## oxygen vacancy (V_O) close to the interface between amorphous La2O3 and amorphous HfO2, z = 4.3 Å into a-HfO2 (z = 0 at interface 1), bonding neighbors: 3 Hf
DFT-HSE06 results
remark: one site in one model; this method missed its lab check
A_iso(177Hf) of the atom with the highest spin population, q = +1: 175.5 MHz